Q: What does HISS give for a sheet of HfTiSe3Te (Pm) (1 layer) (remark: doubtful)?
A: The calculated smallest direct gap is 0.458 eV.

Q: What does MS2 give for a neutral Si vacancy (next to 5 Si, 2 Ti, 2 W and 1 Zr) in ZrTiW2Si8 (C222) (24-atom cell)?
A: The density of states within about 0.4 eV of the Fermi level is 0.314 states/eV per atom.

Q: What does HSE06 give for Mg6La2Ge3 (P-62m, #189)?
A: The calculated band gap is 0.00 eV.

Q: What does GGA-PBEsol give for the (10-10) surface of CaZnO2 (P3121) (6.3 Å film)?
A: The surface energy is 0.99 J/m2.